Formula & Space group & Case & Theory & Remark & Result \\
\hline
C4H8N10O8 & P-1 & +1.6% biaxial strain in the (010) plane, other dimensions held & r2SCAN+D3(BJ) & doubtful & harmonic mean of the directional hole effective masses 8.347 m₀ \\
S & Pnnm & - & rev-vdW-DF2 & doubtful & harmonic mean of the directional hole effective masses 1.636 m₀ \\
CsH & Pm$\bar{3}$m & +3% biaxial strain in the (111) plane, other dimensions held & WC & - & harmonic mean of the directional hole effective masses 0.439 m₀ \\
CuCNO & P6$_{3}$mc & - & PBEsol & doubtful & harmonic mean of the directional hole effective masses 2.027 m₀ \\
Sn$_{2}$Pb$_{2}$Se$_{3}$Te & P4mm & - & r2SCAN & - & harmonic mean of the directional hole effective masses 0.256 m₀ \\
B$_{7}$NP$_{6}$ & I$\bar{4}$m2 & +1.5% biaxial strain in the (001) plane & GFN1-xTB (tight binding) & - & harmonic mean of the directional hole effective masses 0.299 m₀; elastic strain energy 5.426 meV atom⁻¹; mean in-plane stress σ$_{∥}$ (positive = tensile) 5.124 GPa \\
C$_{11}$H$_{20}$N$_{2}$Te$_{3}$ & P1 & - & r2SCAN+D3(BJ) & doubtful & harmonic mean of the directional hole effective masses 2.938 m₀ \\
AlCd$_{2}$NaTe$_{4}$ & I$\bar{4}$2m & - & AM05 & - & harmonic mean of the directional hole effective masses 0.312 m₀ \\
C$_{16}$H$_{4}$Br$_{4}$N$_{4}$ & P$\bar{1}$ & +3.6% biaxial strain in the (100) plane, other dimensions held & rVV10 & doubtful & harmonic mean of the directional hole effective masses 1.522 m₀ \\
C$_{3}$H$_{5}$NS$_{2}$ & P$\bar{1}$ & at 3 GPa & rVV10 & - & harmonic mean of the directional hole effective masses 1.027 m₀ \\
C$_{14}$H$_{8}$N$_{2}$Se$_{3}$ & Pca2$_{1}$ & at 8 GPa & rVV10 & - & harmonic mean of the directional hole effective masses 0.950 m₀ \\
ZrO2 & P42/nmc & +0.75% shear strain between [001] and [110] & HSE06 & doubtful & harmonic mean of the directional hole effective masses 1.221 m₀ \\
Mg3Hg2Se5 & I-4m2 & - & r2SCAN & - & harmonic mean of the directional hole effective masses 0.400 m₀; isotropic shear modulus μ (Hill approximation) 15.99 GPa; VRH Young's modulus 43.36 GPa; elastic stiffness constant C$_{11}$ 77.22 GPa; elastic stiffness constant C$_{12}$ 30.38 GPa \\
In2CS & I-42d & - & WC & - & harmonic mean of the directional hole effective masses 0.157 m₀ \\
Bi$_{2}$CdS$_{4}$ & R$\bar{3}$m & - & rev-vdW-DF2 & - & harmonic mean of the directional hole effective masses 0.884 m₀ \\
KCsNH$_{5}$ & Cm & - & SCAN & doubtful & harmonic mean of the directional hole effective masses 7.030 m₀ \\
GaIn$_{3}$Se$_{3}$S & Cm & -2% biaxial strain in the (100) plane & r2SCAN+D3(BJ) & - & harmonic mean of the directional hole effective masses 0.329 m₀; elastic strain energy 7.098 meV atom⁻¹; mean in-plane stress σ$_{∥}$ (positive = tensile) -2.081 GPa \\
HfSnBr$_{6}$ & C2/m & - & TASK & doubtful & harmonic mean of the directional hole effective masses 0.487 m₀ \\
Zn$_{3}$Mg$_{3}$S$_{2}$Se$_{4}$ & P3m1 & - & r2SCAN & - & harmonic mean of the directional hole effective masses 0.466 m₀ \\
As$_{2}$S$_{3}$ & Pnma & - & r2SCAN+D3(BJ) & doubtful & harmonic mean of the directional hole effective masses 0.853 m₀ \\
MgLiBN$_{2}$ & I$\bar{4}$m2 & - & TASK & - & harmonic mean of the directional hole effective masses 1.242 m₀ \\
Ga$_{2}$TeSe$_{4}$ & I4/m & +2% uniaxial strain along [001], other dimensions held & PBEsol & - & harmonic mean of the directional hole effective masses 1.067 m₀; elastic strain energy 2.275 meV atom⁻¹; uniaxial stress σ (positive in tension) 1.642 GPa \\
C$_{5}$H$_{3}$Br$_{2}$N & Fmm2 & - & rVV10 & - & harmonic mean of the directional hole effective masses 1.202 m₀ \\
C$_{3}$H$_{12}$AlN & R3m & on the lattice of C3H12GaN & SCAN+rVV10 & doubtful & harmonic mean of the directional hole effective masses 3.120 m₀ \\